Simulation summary

crystal & method & remark & result & observed \\
\hline
film of cubic TiW (111) [bcc (111)] on hexagonal Si$_3$N$_4$ (10$\bar{1}$0), coincidence cell 2 & r2SCAN+rVV10 with HSE06 band edges & this method failed a lab check: a barrier's change between two metals on one substrate & n-SBH 2.95 eV; p-SBH 2.84 eV & - \\
I4/mmm MoSi2(001) on Pnma Ca3AsN(001), fit 2 & r2SCAN+rVV10 with HSE06 band edges & this method failed a lab check: a barrier's change between two metals on one substrate & n-SBH 1.54 eV; p-SBH 0.0909 eV & - \\
film of cubic VH$_2$ (111) on hexagonal MoTe$_2$ (0001) & r2SCAN+rVV10 with HSE06 band edges & this method failed a lab check: a barrier's change between two metals on one substrate & n-SBH 0.232 eV; p-SBH 0.977 eV & - \\
P6/mmm YSi2(10-11) on I-42m Cu2ZnGeS4(001) & r2SCAN+rVV10 with HSE06 band edges & this method failed a lab check: a barrier's change between two metals on one substrate & n-SBH 0.624 eV; p-SBH 1.04 eV & - \\
Pd(111) on La2O3(0001) (A-type sesquioxide structure) & r2SCAN+rVV10 with HSE06 band edges & - & n-SBH 2.95 eV & - \\
film of hexagonal MoN (11$\bar{2}$0) on hexagonal MoS$_2$ (0001) & r2SCAN+rVV10 with HSE06 band edges & this method failed a lab check: a barrier's change between two metals on one substrate & n-SBH 0.447 eV; p-SBH 1.00 eV & - \\
film of cubic TiN (100) on cubic NbRuSb (110) & r2SCAN+rVV10 with HSE06 band edges & this method failed a lab check: a barrier's change between two metals on one substrate & n-SBH 0.462 eV; p-SBH 0.532 eV & - \\
monolayer GaTe on Re(0001) & r2SCAN+rVV10 with HSE06 band edges & this method failed a lab check: a barrier's change between two contacts, against spectra & n-SBH 0.519 eV; p-SBH 1.60 eV & - \\
film of MoSi2-type TaNi$_2$ (001) on rhombohedral BaGeF$_6$ (11$\bar{2}$0) & r2SCAN+rVV10 with HSE06 band edges & this method failed a lab check: a barrier's change between two metals on one substrate & n-SBH 2.12 eV; p-SBH 6.43 eV & - \\
film of fcc Ag (100) on orthorhombic SiSe$_2$ (110) & r2SCAN+rVV10 with HSE06 band edges & this method failed a lab check: a barrier's change between two metals on one substrate & n-SBH 0.317 eV; p-SBH 2.34 eV & - \\
film of orthorhombic CuTe (001) on cubic GaP (110) & r2SCAN+rVV10 with HSE06 band edges & this method failed a lab check: a barrier's change between two metals on one substrate & n-SBH 1.44 eV; p-SBH 0.772 eV & - \\
Sc on BP(110) & r2SCAN with HSE06 band edges & this method failed a lab check: a barrier's change between two contacts on one III–V crystal; this method failed a lab check: a barrier's change between two nitrides or other such compounds on Si or Ge & n-SBH 1.27 eV; p-SBH 0.674 eV & - \\
I41/amd Sn(110) on F-43m ZnS(110) & r2SCAN+rVV10 with HSE06 band edges & this method failed a lab check: a barrier's change between two metals on one substrate & n-SBH 1.71 eV; p-SBH 1.69 eV & - \\
ScSi on top of InAlP$_2$ (110) & r2SCAN with HSE06 band edges & this method failed a lab check: a barrier's change between two contacts on one III–V crystal; this method failed a lab check: a barrier's change between two nitrides or other such compounds on Si or Ge & n-SBH 1.04 eV; p-SBH 1.19 eV & - \\
P-31c Ti6O(10-10) on Fm-3m K2S(111), fit 2 & r2SCAN+rVV10 with HSE06 band edges & this method failed a lab check: a barrier's change between two metals on one substrate & n-SBH -0.154 eV; p-SBH 3.51 eV & - \\
I4/mcm Mo2B(101) on C2/c Bi2Se3O10(100) & r2SCAN+rVV10 with HSE06 band edges & this method failed a lab check: a barrier's change between two metals on one substrate & n-SBH 1.57 eV; p-SBH 3.13 eV & - \\
TiN (001) on top of CeO$_2$ (110) (fluorite structure) & r2SCAN+rVV10 with HSE06 band edges & - & n-SBH 0.658 eV & - \\
Pm-3m SrTl(110) on P-4m2 InGaP2(112) [zincblende (110)], fit 2 & r2SCAN+rVV10 with HSE06 band edges & this method failed a lab check: a barrier's change between two metals on one substrate & n-SBH 0.830 eV; p-SBH 0.950 eV & - \\
Pm-3m Ti3AlN(100) on Fm-3m Li2Te(111), fit 2 & r2SCAN+rVV10 with HSE06 band edges & this method failed a lab check: a barrier's change between two metals on one substrate & n-SBH 0.728 eV; p-SBH 2.19 eV & - \\
Fm-3m Ag(110) on Pnma SnS(100) & r2SCAN+rVV10 with HSE06 band edges & this method failed a lab check: a barrier's change between two metals on one substrate & n-SBH 0.353 eV; p-SBH 0.876 eV & Ag on SnS: Schottky barrier for holes = 0.649 eV (p-type, average value) \\
Im-3m Cs(110) on P63/mmc MoTe2(0001) & r2SCAN+rVV10 with HSE06 band edges & this method failed a lab check: a barrier's change between two metals on one substrate & n-SBH 0.261 eV; p-SBH 0.948 eV & - \\
film of rhombohedral Ni$_3$S$_2$ (21$\bar{3}$1) on tetragonal Nd$_2$O$_2$Te (103) & r2SCAN+rVV10 with HSE06 band edges & this method failed a lab check: a barrier's change between two metals on one substrate; 4f levels left out & n-SBH 1.96 eV; p-SBH 0.216 eV & - \\
Pm-3m Ti3AlC(111) on Pmn21 Cu3AsS4(110) & r2SCAN+rVV10 with HSE06 band edges & this method failed a lab check: a barrier's change between two metals on one substrate & n-SBH 0.301 eV; p-SBH 0.669 eV & - \\
1L α-In$_2$Se$_3$ (tetrahedral In down)/TaN (110) interface & r2SCAN+rVV10 with HSE06 band edges & the sheet didn't stay whole; this method failed a lab check: a barrier's change between two contacts, against spectra & n-SBH 0.527 eV; p-SBH 1.01 eV & - \\